Computed values

We ran r²SCAN on Pd2Au3In8 (100) [Cmmm] (film thickness 9.2 Å) and found that its E_vac − EF is 4.13 eV.
We ran SevenNet-0 (machine-learned potential) on Zr4Ir4SiGe3 [Pm] and found that its polycrystalline shear wave velocity is 1.818 km s⁻¹ and its Debye temperature from elastic constants is 238.4 K.
When V substituting for Nb in Hf4NbC4 [I4/m] (1 in 4) is calculated with r²SCAN, the lattice constant a is 7.231 angstrom, the c lattice constant is 4.637 angstrom, the avg. dopant–NN distance (4 neighbors) is 2.221 angstrom and the change in cell volume per atom is -0.615 %.
We ran r²SCAN on Zn substituting for Al (next to 6 Ni) in Pt2Ni2Cu2Al9 [P-3m1] (1 in 27) and found that its lattice constant a is 4.136 angstrom, its c lattice constant is 14.99 angstrom, its avg. dopant–NN distance (6 neighbors) is 2.519 angstrom and its change in cell volume per atom is 0.049 %.
We ran r2SCAN+D3(BJ) on InS [C2/m] and found that its compression modulus is 31 GPa.
We ran OFR2 on Au2In3Sb [P-4m2] and found that its electronic density of states near the Fermi level (within about 0.4 eV) is 0.372 states/eV per atom.
When KReF6 [R-3m] is calculated with r²SCAN, the V/N is 15.0 Å^3/atom.
When Ta5VN10 [Amm2] is calculated with MACE-MPA-0 (machine-learned potential), the V/N is 12.6 Å^3/atom.
We ran r²SCAN on the In_Co defect in Co3Si [P63/mmc] (1 out of 18) and found that its energy of substitution is 2.07 eV.
When the Pb_Al defect in ordered Ga0.75Al0.25Sb [C2221] (1 out of 4) is calculated with HSE (remark: doubtful: it includes the strain energy of another functional's geometry), the energy of substitution is 1.65 eV.
We ran HSEsol+SOC on IrRh2Pt (110) [P4/mmm] (film thickness 7.6 Å) and found that its E_vac − EF is 5.52 eV.
We ran GGA-PBEsol on the Mn_Ti defect (site 2 of 3) in Hf4Ti3C3N4 [R3m] (doped with 11.1% manganese) and found that its electronic density of states near the Fermi level (within about 0.4 eV) is 0.314 states/eV per atom, its DOS spin polarization near EF is 7.93 %, its total spin moment per cell is 4.07 Bohr magnetons and its largest single-site spin moment (m_max) is 3.539 Bohr magnetons.